{"compound": "CaAl2Se2Te2", "space_group": "Cccm", "method": "DFT (PBEsol)", "mean electron effective mass [electron masses]": 0.38}
{"compound": "BeSe", "space_group": "P-3m1", "method": "r2SCAN+D3(BJ)", "mean electron effective mass [electron masses]": 0.48}
{"compound": "LiGeBiTe3", "space_group": "P3m1", "method": "DFT (PBEsol)", "remark": "doubtful", "mean electron effective mass [electron masses]": 0.21}
{"compound": "BaSn2Te3", "space_group": "P-1", "method": "HSE12s", "remark": "doubtful", "mean electron effective mass [electron masses]": 0.16}
{"compound": "Sc2Ga3AlN6", "space_group": "Cmmm", "method": "TM", "mean electron effective mass [electron masses]": 0.27}
{"compound": "CuP2BiSe6", "space_group": "R-3", "system": "two-dimensional (2D) nanosheet, 1 layer", "method": "rev-vdW-DF2", "mean electron effective mass [electron masses]": 0.14}
{"compound": "strontium nitride fluoride", "space_group": "Fd-3m", "method": "r2SCAN+D4", "mean electron effective mass [electron masses]": 0.40}
{"compound": "tolovkite (IrSbS)", "method": "MS2", "remark": "doubtful", "mean electron effective mass [electron masses]": 0.88}
{"compound": "In6AlGaPtO8", "space_group": "F-43m", "method": "MVS", "mean electron effective mass [electron masses]": 0.18}
{"compound": "InGa4P4As", "space_group": "R3m", "method": "SG4", "mean electron effective mass [electron masses]": 0.08}
{"compound": "CsTaSBr4", "space_group": "C2", "method": "HSE06 hybrid DFT", "mean electron effective mass [electron masses]": 1.30}
{"compound": "Po3Bi2", "space_group": "R-3m", "method": "TASK", "mean electron effective mass [electron masses]": 0.06}
{"compound": "RbSrSb", "space_group": "P4/nmm", "method": "DFT (PBEsol)", "mean electron effective mass [electron masses]": 0.21}
{"compound": "Y6LaSbO12", "space_group": "R-3", "method": "r2SCAN meta-GGA", "mean electron effective mass [electron masses]": 1.35}
{"compound": "SrCaI4", "space_group": "P2/m", "method": "rVV10", "remark": "doubtful", "mean electron effective mass [electron masses]": 0.64}
{"compound": "W2RuSe4", "space_group": "P-1", "method": "vdW-DF2", "mean electron effective mass [electron masses]": 0.82}
{"compound": "KRbSnI6", "space_group": "Pc", "method": "PBEsol+D3(BJ)", "mean electron effective mass [electron masses]": 0.61}
{"compound": "SnLaBiPbO6", "space_group": "R3", "method": "r2SCAN meta-GGA", "mean electron effective mass [electron masses]": 0.73}
{"compound": "CuAlSeTe", "space_group": "Cc", "method": "BLYP", "mean electron effective mass [electron masses]": 0.12}
{"compound": "CrAsTe", "space_group": "P213", "method": "TASK", "mean electron effective mass [electron masses]": 1.28}
{"compound": "MgCdSeTe", "space_group": "R3m", "method": "DFT-LDA", "mean electron effective mass [electron masses]": 0.11}
{"compound": "MgCd3Se4", "space_group": "P-43m", "method": "SCAN", "mean electron effective mass [electron masses]": 0.13}
{"compound": "W3MoS4Te4", "space_group": "Cm", "method": "rVV10", "mean electron effective mass [electron masses]": 0.96}
{"compound": "ScSe2", "space_group": "P-1", "method": "SCAN+rVV10", "mean electron effective mass [electron masses]": 0.50}
{"compound": "CsVCl6", "space_group": "F-43m", "method": "BEEF-vdW", "mean electron effective mass [electron masses]": 3.23}
{"compound": "InSb3S2Te4", "space_group": "P1", "method": "OFR2", "mean electron effective mass [electron masses]": 0.30}
{"compound": "Al2PBi", "space_group": "I-42d", "method": "MS-PBEl", "mean electron effective mass [electron masses]": 0.33}
{"compound": "Te2As2S", "space_group": "R-3m", "system": "two-dimensional (2D) nanosheet, 1 layer", "method": "r2SCAN+D3(BJ)", "mean electron effective mass [electron masses]": 0.10}
{"compound": "Mg3Zn4Cd2Se9", "space_group": "Cm", "method": "DFT (PBEsol)", "mean electron effective mass [electron masses]": 0.11}
{"compound": "Bi2S2Se", "space_group": "R-3m", "method": "TASK", "mean electron effective mass [electron masses]": 0.26}
{"compound": "Na5HCl4", "space_group": "R-3m", "method": "r2SCAN meta-GGA", "mean electron effective mass [electron masses]": 0.41}
{"compound": "AgZn2GaSe4", "space_group": "Fmm2", "method": "DFT (PBEsol)", "mean electron effective mass [electron masses]": 0.07}